Simulation summary

| Crystal | Symmetry | Method | Elastic Debye temperature [K] |
|---|---|---|---|
| Co3RhRu2Ta2 | C2/m, monoclinic | PBEsol | 457.4 |
| BeHgGeSe4 | I-4 | PBEsol | 225.4 |
| CdMgS6Zn4 | P3m1, trigonal | PBEsol | 313.4 |
| Mo2PtW | P4/mmm, tetragonal | PBEsol | 388.6 |